Computed values

CuInSb$_2$Zn [Pmmm, No. 47] (pressure: 3 GPa) was studied in DFT-r2SCAN (remark: doubtful), where its D(E$_F$) equals 0.431 states/eV per atom.